First-principles data

crystal & system & theory & remark & stable charge with the Fermi level at the VBM of 4H-SiC [e] & stable charge with the Fermi level at the CBM of 4H-SiC [e] \\
\hline
Si on C's site near the interface of SiO2 on 4H-SiC(11-20) & 2.0 Å into the 4H-SiC from interface 1, at a site bonded to 4 Si & r²SCAN & one site in one model; shallow levels aren't counted; includes a wider rearrangement of the stack & 2 & 0.00 \\